First-principles data

compound, theory, result
cyclo[CH2CH2CH2CHCH] adsorbed on Pt(111), rev-vdW-DF2, ΔZPE of adsorption 0.01 eV; sum of net atomic Bader charges over the adsorbate 0.13 e; adsorption-induced work function shift Δφ for a surface area of 1.29 nm² per adsorbate -0.79 eV; wavenumber of the stiffest harmonic adsorbate mode 2996 cm^-1
N(CH3)3 on Al-terminated NiAl(100), rev-vdW-DF2, ΔZPE of adsorption 0.07 eV; sum of net atomic Bader charges over the adsorbate -0.17 e; adsorption-induced work function shift Δφ for a surface area of 1.0 nm² per adsorbate -1.07 eV; wavenumber of the stiffest harmonic adsorbate mode 3011 cm^-1